gallium antimonide, Be dopant on a Ga site (BeGa), charge -1, atom: Sb with 1 Be at 2.48 Å and 3 Ga at 2.65 Å, 2.5 Å from the defect; PBEsol ΔSCF on r²SCAN geometries (remark: such values missed their lab check, which had only other elements; one k-point can split like atoms by about 0.3 eV); Sb 3d core-level shift relative to the perfect crystal: -0.33 eV